Computed values

## interstitial H near the a-HfO₂/a-InGaZn₄O₇ interface, d = 4.7 Å from interface 1 into a-HfO₂, bonding: 1 O (q = +1), 3 Hf (q = -1)
TASK results
remark: one site in one model; a metastable level in HSE06; the same calculation in HSE06 missed its lab check
(0/-1) charge transition level above the VBM of amorphous InGaZn₄O₇: 0.20 eV

## O vacancy with added NH near the interface of amorphous Al₂O₃ on amorphous InGaZn₄O₇, depth in a-Al₂O₃ = 0.1 Å, relative to interface 1
HISS results
remark: one site in one model; a metastable level in HSE06; the passivant doesn't stay bonded at the defect; the same calculation in HSE06 missed its lab check
(+1/0) charge transition level above the VBM of amorphous InGaZn₄O₇: 1.58 eV